crystal  symmetry  method  result  experiment
CoPaZr  P4/mbm, no. 127  DFT-r2SCAN  crystallographic density D_x 11.16 g cm⁻³; decomposition energy ΔE_d (compound minus competing phases) 88 meV atom⁻¹; E_coh 5.74 eV/atom; density of states at the Fermi level 1.02 per eV per atom  -
M-type HoO4Ta  -  DFT-r2SCAN  crystallographic density D_x 9.39 g cm⁻³; decomposition energy ΔE_d (compound minus competing phases) -66 meV atom⁻¹  -
1T-CNb2S2  P-3m1, no. 164  r2SCAN+rVV10  crystallographic density D_x 5.41 g cm⁻³; E_coh 6.53 eV/atom; density of states at the Fermi level 0.289 per eV per atom  -
AlGa2P3  I-4m2, no. 119  DFT-r2SCAN  crystallographic density D_x 3.52 g cm⁻³; decomposition energy ΔE_d (compound minus competing phases) 3 meV atom⁻¹; E_coh 3.83 eV/atom  -
Ca4CuMg  F-43m, no. 216  DFT-r2SCAN  crystallographic density D_x 2.13 g cm⁻³; decomposition energy ΔE_d (compound minus competing phases) 14 meV atom⁻¹; E_coh 2.38 eV/atom; density of states at the Fermi level 0.94 per eV per atom  -
HfO6Si2  C2/c, no. 15  DFT-r2SCAN  crystallographic density D_x 4.82 g cm⁻³; decomposition energy ΔE_d (compound minus competing phases) 50 meV atom⁻¹; E_coh 6.90 eV/atom  -
Bi3Hg3Pu2  Pmmm, no. 47  DFT-r2SCAN  crystallographic density D_x 13.04 g cm⁻³; decomposition energy ΔE_d (compound minus competing phases) 3 meV atom⁻¹; E_coh 2.24 eV/atom; density of states at the Fermi level 0.78 per eV per atom  -
S32SnY16Zn7  P-43m, no. 215  r2SCANh  crystallographic density D_x 3.74 g cm⁻³; decomposition energy ΔE_d (compound minus competing phases) 62 meV atom⁻¹  -
Ni4Sb2Sc  P4_2/mnm, no. 136  DFT-r2SCAN  crystallographic density D_x 8.14 g cm⁻³; decomposition energy ΔE_d (compound minus competing phases) 129 meV atom⁻¹; E_coh 4.33 eV/atom; density of states at the Fermi level 0.57 per eV per atom  -
Ga2O4Zn spinel  -  DFT-r2SCAN  crystallographic density D_x 6.18 g cm⁻³; decomposition energy ΔE_d (compound minus competing phases) -54 meV atom⁻¹; E_coh 4.66 eV/atom  density 6.17 g/cm³ (spinel, single crystal)
Nb3Se6Tl2  P-62m, no. 189  DFT-r2SCAN  crystallographic density D_x 7.12 g cm⁻³; decomposition energy ΔE_d (compound minus competing phases) -20 meV atom⁻¹; E_coh 4.45 eV/atom; density of states at the Fermi level 0.34 per eV per atom  -
FeMn2Si  F-43m, no. 216  DFT-PBEsol  crystallographic density D_x 7.65 g cm⁻³; decomposition energy ΔE_d (compound minus competing phases) -35 meV atom⁻¹; density of states at the Fermi level 0.12 per eV per atom  -
As6Ba4Cd3Li2  Cmcm, no. 63  r2SCAN+rVV10  crystallographic density D_x 5.60 g cm⁻³; decomposition energy ΔE_d (compound minus competing phases) -18 meV atom⁻¹; E_coh 3.33 eV/atom  -
BrHLa  R-3m, no. 166  r2SCAN+D4  crystallographic density D_x 4.97 g cm⁻³; decomposition energy ΔE_d (compound minus competing phases) -44 meV atom⁻¹; density of states at the Fermi level 0.15 per eV per atom  -
Hg8Cd3MoTe12  P1  r2SCAN+rVV10  crystallographic density D_x 7.18 g cm⁻³; decomposition energy ΔE_d (compound minus competing phases) 107 meV atom⁻¹; E_coh 2.07 eV/atom; density of states at the Fermi level 0.04 per eV per atom  -
B2BeIr5Mg2  P4/mbm, no. 127  DFT-r2SCAN  crystallographic density D_x 14.16 g cm⁻³; decomposition energy ΔE_d (compound minus competing phases) -41 meV atom⁻¹; E_coh 6.07 eV/atom; density of states at the Fermi level 0.35 per eV per atom  -
IPtSb  P4_2/mmc, no. 131  r2SCAN+rVV10  crystallographic density D_x 8.31 g cm⁻³; decomposition energy ΔE_d (compound minus competing phases) -7 meV atom⁻¹; E_coh 3.83 eV/atom; density of states at the Fermi level 0.20 per eV per atom  -
YAg4Al2  I4/mmm  DFT-r2SCAN  crystallographic density D_x 7.46 g cm⁻³; decomposition energy ΔE_d (compound minus competing phases) 38 meV atom⁻¹; E_coh 3.51 eV/atom; density of states at the Fermi level 0.38 per eV per atom  -
Li2Mn2(PO4)3  P21/c  r2SCAN+U  crystallographic density D_x 3.24 g cm⁻³; decomposition energy ΔE_d (compound minus competing phases) 8 meV atom⁻¹  -
Hf3O32ReSr24  Pm-3m, no. 221  HSEsol  crystallographic density D_x 5.52 g cm⁻³; decomposition energy ΔE_d (compound minus competing phases) 25 meV atom⁻¹  -
CdGa4As4S  I-4  DFT-r2SCAN  crystallographic density D_x 5.15 g cm⁻³; decomposition energy ΔE_d (compound minus competing phases) 88 meV atom⁻¹; E_coh 3.11 eV/atom  -
MgRh2Si  Fm-3m, no. 225  DFT-r2SCAN  crystallographic density D_x 8.14 g cm⁻³; decomposition energy ΔE_d (compound minus competing phases) -6 meV atom⁻¹; E_coh 5.11 eV/atom; density of states at the Fermi level 0.24 per eV per atom  -
O6SbTaTi  Cc, no. 9  DFT-r2SCAN  crystallographic density D_x 6.68 g cm⁻³; decomposition energy ΔE_d (compound minus competing phases) 9 meV atom⁻¹; E_coh 6.27 eV/atom  -
CuO12V5  C2, no. 5  r2SCAN+U  crystallographic density D_x 3.56 g cm⁻³; decomposition energy ΔE_d (compound minus competing phases) 23 meV atom⁻¹  -
HoLi3P2  P-3m1, no. 164  DFT-r2SCAN  crystallographic density D_x 4.32 g cm⁻³; decomposition energy ΔE_d (compound minus competing phases) -1 meV atom⁻¹  -
Li3AsO4  Pmn21  DFT-r2SCAN  crystallographic density D_x 3.18 g cm⁻³; decomposition energy ΔE_d (compound minus competing phases) -144 meV atom⁻¹; E_coh 4.43 eV/atom  density 3.07 g/cm³ (orthorhombic, 288 K)
KTbTe2  R-3m, no. 166  DFT-r2SCAN  crystallographic density D_x 5.25 g cm⁻³; decomposition energy ΔE_d (compound minus competing phases) -152 meV atom⁻¹  -
Au3TaTe4  P-43m  r2SCAN+rVV10  crystallographic density D_x 8.85 g cm⁻³; decomposition energy ΔE_d (compound minus competing phases) 4 meV atom⁻¹; E_coh 3.87 eV/atom  -
AgAsGa2Se2  I-4m2, no. 119  r2SCAN+rVV10  crystallographic density D_x 5.57 g cm⁻³; decomposition energy ΔE_d (compound minus competing phases) 24 meV atom⁻¹; E_coh 3.42 eV/atom  -
N2Ti3Tl  P6_3/mmc, no. 194  DFT-r2SCAN  crystallographic density D_x 8.07 g cm⁻³; decomposition energy ΔE_d (compound minus competing phases) 54 meV atom⁻¹; E_coh 5.63 eV/atom; density of states at the Fermi level 0.63 per eV per atom  -
LaO6Y3  Ia-3, no. 206  DFT-PBEsol  crystallographic density D_x 5.40 g cm⁻³; decomposition energy ΔE_d (compound minus competing phases) 24 meV atom⁻¹  -
clinohedrite (CaZnSiO4·H2O)  -  DFT-PBEsol  crystallographic density D_x 3.38 g cm⁻³; decomposition energy ΔE_d (compound minus competing phases) -4 meV atom⁻¹  density 3.25 g/cm³ (clinohedrite, calculated from unit cell, X-ray)